First-principles data

PBEsol on HSE06 geometries predicts that a vacant C site adjacent to a vanadium-for-Si substitution in 4H-CSi (4H polytype, charge -2, spin 1/2, on the hexagonal site of C and the quasi-cubic site of Si, about Cs symmetry) has a net spin magnetization summed over all C sites of 0.04 electrons, a net spin magnetization summed over all Si sites of 0.02 electrons and a net spin magnetization summed over all V sites of 0.94 electrons.